one-shot HSE06 on r²SCAN+rVV10 orbitals and geometries gives an M-phase (P21/c) HfO$_2$ (011) film with 8 layers of metal ions and vacuum on both sides (37 Å² surface cell, 2 × (one O swapped for 2 F) on each of the top and bottom faces) (remark: not checked against measurements; the k-mesh can miss a band edge) an average ionization potential of the two surfaces of 10.51 eV, an electron affinity averaged over both surfaces of 4.61 eV and a theoretical energy gap (counting any surface states) of 5.90 eV.